Computed values

Within the study of adsorption in HSE06+D4 (starting from r²SCAN's structures), the (041) surface plane of orthorhombic Mg₂Pd₅Sn in Pbam, no. 55 is found to have an E_ads of CH₃ (HSE06+D4) of 0.50 eV.
Within the study of adsorption in HSE06+D4 (starting from r²SCAN's structures), the (112) surface plane of tetragonal Pd₄Se in P4̄2₁c, no. 114 (remark: on one of two sides that nearly tie) is found to have an E_ads of CH₃ (HSE06+D4) of 0.65 eV and a HSE06+D4 adsorption energy difference ΔE_C* − ΔE_CH₃* of 1.60 eV.